First-principles data

Crystal; Case; Theory; Remark; Result
CO2* → CO* + O* on Al/Co-terminated CoAl(110) with 6.6 CO per nm² already adsorbed; supercell area of 0.91 nm²; harmonic transition-state theory on RPBE//rev-vdW-DF2; "the layer rearranges into a higher form than its reference, and a lower one may exist; the reactant is unbound in this method, so this means little"; "log10 of the rate constant of the forward reaction in s⁻¹ at 200 °C 10.5; log10 of the rate constant of the forward reaction in s⁻¹ at 300 °C 11.0; log10 of the rate constant of the forward reaction in s⁻¹ at 400 °C 11.3"
reaction Ir(MeCp)(cod)* + O* → Ir(cod)* + cyclo[C(CH3)(O)CHCHCHCH]* on Ir(211); cod: 1,5-cyclooctadiene; harmonic transition-state theory on RPBE//rev-vdW-DF2; "an adsorbate's ring lies on the surface, and has nearly left its metal; the saddle is only one stage's, and another may be higher; a much lower path may exist; DFT didn't follow the whole path"; "common logarithm of the rate constant of the forward reaction in s⁻¹ per site, at 200 °C and unit coverages -17.5; common logarithm of the rate constant of the forward reaction in s⁻¹ per site, at 300 °C and unit coverages -12.2; common logarithm of the rate constant of the forward reaction in s⁻¹ per site, at 400 °C and unit coverages -8.5"